Computed values

Within PBEsol (partly with r2SCAN force constants) + T-matrix and Boltzmann transport, the Bi_As defect in InAs (uncharged) (remark: the same calculation in r2SCAN missed its lab check; the host's gap nearly or wholly closes in this functional) is found to have a lattice thermal conductivity at 300 K for a defect concentration of 1 × 10¹⁷ cm⁻³ of 20.8 W m⁻¹ K⁻¹, a lattice component of the thermal conductivity at 300 K with 1 × 10¹⁸ defects per cm³ of 20.3 W m⁻¹ K⁻¹, a phonon contribution to the thermal conductivity at 300 K with 1 × 10¹⁹ defects per cm³ of 17.9 W m⁻¹ K⁻¹, a phononic thermal conductivity at 300 K with 1 × 10²⁰ defects per cubic centimeter of 12.0 W m⁻¹ K⁻¹ and a lattice thermal conductivity at 300 K for a defect concentration of 1 × 10²¹ cm⁻³ of 5.88 W m⁻¹ K⁻¹.

Within optB88-vdW//rev-vdW-DF2, the reaction Co(acac)2* → Co(CH3C(O)CHC(CH2)O)(acac)* + H* on Si-terminated CoSi2(111) precovered with 4.0 CH3 per nm² (1.49 nm² cell, acac: acetylacetonate) (remark: the same calculation in rev-vdW-DF2 missed its lab check on clean surfaces' barriers; the surface itself rearranges) is found to have an activation energy from the adsorbed reactant of 0.49 eV and an ETS − E(gas-phase reactant) of -1.03 eV.